First-principles data

compound & case & functional & remark & G(TS3, H transfer) − G(isolated reactants) at 25 °C [kJ/mol] \\
\hline
the aqueous cleavage of the Ge-H bond of GeH(GeH3)F-H (a cluster model of germanium) by OH⁻ & 3 further explicit waters, etchant at 1 mol/L, associative path & ωB97M-V/C-PCM//B3LYP-D4 & this method missed its lab check; in ωB97M-V/SMD it lies below a neighboring minimum, so is no barrier from that side & 84.7 \\